Calculated properties

When GaBP$_{2}$ (space group P3m1, #156) is calculated with GW (G0W0@PBE), the calculated energy band gap is 1.07 eV.

When an isolated sheet of SnPbSe$_{3}$ (uniaxial ΔL/L$_{0}$ = -1.2% along the in-plane direction orthogonal to a shortest lattice vector) is calculated with rev-vdW-DF2, the average nearest-neighbor distance ⟨d$_{NN}$⟩ is 2.780 Å, the vertical distance between the top and bottom atoms is 7.312 Å, the shortest Se–neighbor distance in the first coordination shell is 2.758 Å, the distance from selenium to the furthest atom in its first coordination sphere is 2.812 Å and the in-plane strain perpendicular to the loading direction is 0.369 %.